Calculated properties

Compound	Space group	System	Theory	Substitution energy [eV]
Cs3TeO3F3	No. 146	S-on-O substitution, 1 out of 9	SevenNet-l3i5 (machine-learned potential)	1.79